Computed values

r2SCAN gives Na2ZnGeO4 (Pc) (remark: signs depend on the cell's orientation) a nonlinear optical coefficient d13 of 0.14 pm/V.

r2SCAN gives SnZn2GeN4 (Pmn2_1, #31) (remark: signs depend on the cell's orientation) a nonlinear optical coefficient d32 of 0.70 pm/V.

r2SCAN predicts that Na2ZnSiO4 (Pc) (remark: signs depend on the cell's orientation) has a nonlinear optical coefficient d32 of 0.25 pm/V, a nonlinear optical coefficient d31 of -0.23 pm/V, a nonlinear optical coefficient d11 of 0.16 pm/V, a nonlinear optical coefficient d12 of 0.09 pm/V, a nonlinear optical coefficient d33 of 0.07 pm/V and a nonlinear optical coefficient d13 of 0.01 pm/V.

r2SCAN gives AlIn2ScO6 (R3, #146) (remark: signs depend on the cell's orientation) a nonlinear optical coefficient d33 of -0.09 pm/V.

r2SCAN gives Cu2GaAlS4 (I-42m) (remark: signs depend on the cell's orientation) a nonlinear optical coefficient d14 of 1.02 pm/V.

r2SCAN gives sodium gallate (NaGaO2) (Pna2_1, #33) (remark: signs depend on the cell's orientation) a nonlinear optical coefficient d31 of -0.20 pm/V, a nonlinear optical coefficient d33 of -0.16 pm/V and a nonlinear optical coefficient d32 of -0.11 pm/V.

r2SCAN gives InGa2N3 (Cc) (remark: signs depend on the cell's orientation) a nonlinear optical coefficient d12 of -2.80 pm/V, a nonlinear optical coefficient d32 of 2.28 pm/V, a nonlinear optical coefficient d33 of 1.84 pm/V, a nonlinear optical coefficient d31 of 1.78 pm/V, a nonlinear optical coefficient d11 of 1.69 pm/V and a nonlinear optical coefficient d13 of -0.11 pm/V.

r2SCAN gives wurtzite beryllium oxide (P6_3mc, #186) (remark: signs depend on the cell's orientation) a nonlinear optical coefficient d33 of -0.22 pm/V and a nonlinear optical coefficient d31 of -0.14 pm/V.